DFT results

MnTiIrO₆ [P312, #149] / r²SCAN+U / net magnetization: 0.22 Bohr magnetons per atom
SrAs₂O₆ [P6₃/mcm, #193] / r²SCAN+rVV10 / V/N: 12.3 Å3/atom